DFT results

calcium molybdenum oxide (CaMoO$_4$) in No. 12
functional: DFT (r2SCAN)
Mo 4d PDOS per atom integrated over occupied states: 3.4
centroid of the occupied Mo 4d PDOS (E$_{VBM}$ = 0): -3.35 eV
O 2p PDOS per atom integrated over occupied states: 4.9
centroid of the occupied O 2p PDOS (E$_{VBM}$ = 0): -1.66 eV

W$_4$Zn$_3$CuO$_{16}$ in No. 3
functional: r²SCAN+U
O 2p PDOS per atom integrated over occupied states: 4.9
centroid of the occupied O 2p PDOS (E$_{VBM}$ = 0): -2.95 eV

TiSr$_3$Ge$_2$O$_9$ in No. 164
functional: DFT (r2SCAN)
O 2p PDOS per atom integrated over occupied states: 5.1
centroid of the occupied O 2p PDOS (E$_{VBM}$ = 0): -2.39 eV

GaN$_5$O$_{14}$ in No. 82
functional: r²SCAN+rVV10
O 2p PDOS per atom integrated over occupied states: 4.3
centroid of the occupied O 2p PDOS (E$_{VBM}$ = 0): -3.47 eV

Li5VO4F in Cc
functional: r²SCAN+U
V 3d PDOS per atom integrated over occupied states: 3.1
centroid of the occupied V 3d PDOS (E$_{VBM}$ = 0): -4.16 eV
O 2p PDOS per atom integrated over occupied states: 5.2
centroid of the occupied O 2p PDOS (E$_{VBM}$ = 0): -4.19 eV
F 2p PDOS per atom integrated over occupied states: 5.8
centroid of the occupied F 2p PDOS (E$_{VBM}$ = 0): -6.50 eV

Ga$_2$Au$_5$Ba$_2$ in No. 123
functional: DFT (r2SCAN)
Ga 4p PDOS per atom integrated over occupied states: 2.6
mean energy of the filled gallium 4p states measured from the Fermi level: -3.11 eV

AgCrSc$_2$C in No. 123
functional: DFT (r2SCAN)
C 2p PDOS per atom integrated over occupied states: 3.5
mean energy of the filled carbon 2p states measured from the Fermi level: -3.18 eV

VTlRbCl$_4$ in No. 107
functional: r²SCAN+U+rVV10
Rb 4p PDOS per atom integrated over occupied states: 6.0
centroid of the occupied Rb 4p PDOS (E$_{VBM}$ = 0): -10.45 eV
Tl 6s PDOS per atom integrated over occupied states: 2.0
centroid of the occupied Tl 6s PDOS (E$_{VBM}$ = 0): -4.42 eV
Tl 6p PDOS per atom integrated over occupied states: 0.7
V 3d PDOS per atom integrated over occupied states: 3.6

PaKSe$_2$S in No. 123
functional: r²SCAN+rVV10
K 3p PDOS per atom integrated over occupied states: 6.0
centroid of the occupied K 3p PDOS (E$_{VBM}$ = 0): -13.81 eV
Pa 6d PDOS per atom integrated over occupied states: 2.8
Pa 5f PDOS per atom integrated over occupied states: 1.7
centroid of the occupied Pa 5f PDOS (E$_{VBM}$ = 0): -1.74 eV
Se 4p PDOS per atom integrated over occupied states: 4.5

LaSbS$_3$ in No. 14
functional: r²SCAN+rVV10
La 5d PDOS per atom integrated over occupied states: 1.7
La 4f PDOS per atom integrated over occupied states: 0.2
centroid of the occupied La 4f PDOS (E$_{VBM}$ = 0): -1.70 eV
Sb 5s PDOS per atom integrated over occupied states: 1.7
centroid of the occupied Sb 5s PDOS (E$_{VBM}$ = 0): -8.85 eV
Sb 5p PDOS per atom integrated over occupied states: 2.5

IrCu$_6$O$_8$Cl in No. 225
functional: r²SCAN+U
Cu 3d PDOS per atom integrated over occupied states: 9.2
centroid of the occupied Cu 3d PDOS (E$_{VBM}$ = 0): -3.96 eV
Ir 5d PDOS per atom integrated over occupied states: 6.5
centroid of the occupied Ir 5d PDOS (E$_{VBM}$ = 0): -3.70 eV
O 2p PDOS per atom integrated over occupied states: 5.0
centroid of the occupied O 2p PDOS (E$_{VBM}$ = 0): -4.37 eV

Ni$_3$CoLa$_2$Sb$_4$ in No. 115
functional: DFT (r2SCAN)
La 5d PDOS per atom integrated over occupied states: 2.3
mean energy of the filled lanthanum 5d states measured from the Fermi level: -2.74 eV
La 4f PDOS per atom integrated over occupied states: 0.2
mean energy of the filled lanthanum 4f states measured from the Fermi level: -1.64 eV
Co 3d PDOS per atom integrated over occupied states: 7.8
mean energy of the filled cobalt 3d states measured from the Fermi level: -2.26 eV

Mo$_2$W$_4$Ta$_3$ in No. 164
functional: DFT (r2SCAN)
Ta 5d PDOS per atom integrated over occupied states: 4.0
mean energy of the filled tantalum 5d states measured from the Fermi level: -2.26 eV
W 5d PDOS per atom integrated over occupied states: 4.9
mean energy of the filled tungsten 5d states measured from the Fermi level: -2.41 eV
Mo 4d PDOS per atom integrated over occupied states: 5.2
mean energy of the filled molybdenum 4d states measured from the Fermi level: -2.57 eV

CuTl$_2$NaF$_8$ in No. 2
functional: r²SCAN+U
Tl 6s PDOS per atom integrated over occupied states: 0.9
mean energy of the filled thallium 6s states measured from the Fermi level: -5.92 eV
Tl 6p PDOS per atom integrated over occupied states: 0.5
mean energy of the filled thallium 6p states measured from the Fermi level: -5.68 eV
Cu 3d PDOS per atom integrated over occupied states: 9.1
mean energy of the filled copper 3d states measured from the Fermi level: -5.07 eV

HfU$_2$Rb$_2$Se$_6$ in No. 12
functional: r²SCAN+rVV10
Rb 4p PDOS per atom integrated over occupied states: 6.0
centroid of the occupied Rb 4p PDOS (E$_{VBM}$ = 0): -12.25 eV
U 6d PDOS per atom integrated over occupied states: 2.1
U 5f PDOS per atom integrated over occupied states: 3.1
centroid of the occupied U 5f PDOS (E$_{VBM}$ = 0): -0.38 eV
Hf 5d PDOS per atom integrated over occupied states: 2.6

MnAg$_3$Br$_6$Cl$_2$ in No. 12
functional: r²SCAN+U+rVV10
Ag 4d PDOS per atom integrated over occupied states: 9.6
mean energy of the filled silver 4d states measured from the Fermi level: -3.46 eV
Mn 3d PDOS per atom integrated over occupied states: 5.2
mean energy of the filled manganese 3d states measured from the Fermi level: -3.51 eV
Br 4p PDOS per atom integrated over occupied states: 5.4
mean energy of the filled bromine 4p states measured from the Fermi level: -2.46 eV